First-principles data

HfSnSi2O8 in Cmm2, orthorhombic by RS-DDH → calculated smallest direct gap 5.399 eV
Te2Se in P63mc, +2% uniaxial strain along [1-100] by evGW0@PBEsol → calculated band gap 0.56 eV
AlSiCN in P3m1 by PBEsol → elastic Debye temperature 1003 K
BaYNi2Si2 in P4mm by PBEsol → formation energy -0.62 eV per atom
AlB2N2P in I-4m2, tetragonal by r2SCAN → hole mass (harmonic mean over directions) 0.393 m_e
Ba3O2S in P-3m1 by r2SCAN → lowest optical phonon at the zone centre (negative if imaginary) 46.64 cm⁻¹
GaAlN2 in P-4m2, tetragonal, 4 + 4 superlattice by PET-OMat-S (machine-learned potential) → mean lattice thermal conductivity at 300 K 90.31 W/(m K), lattice thermal conductivity across the c axis at 300 K 110.5 W/(m K), lattice thermal conductivity along the c axis at 300 K 49.84 W/(m K), mean lattice thermal conductivity at 300 K with a single isotope of each element 98.50 W/(m K)
Ti3Ge5As in C2, monoclinic by r2SCAN+SOC → volume 15.8 Å³ per atom
NbTaAu2Ag4S8 in P-4m2, tetragonal, -2% biaxial strain in the (001) plane by HSE06 → strain normal to the (001) plane 0.656 %
HfTaSe2Te2 in P2/m by HSE06+D3(BJ) → volume 23.9 Å³ per atom
RhIr3Cr4 in I4/mmm, tetragonal by LDA (remark: doubtful: the cell and its end members may not have kept one structure) → energy of mixing from CrRh and CrIr in the P4/mmm structure -3.669 meV/atom
SiGe7 in P-4m2, tetragonal by PBEsol → volume 22.4 Å³ per atom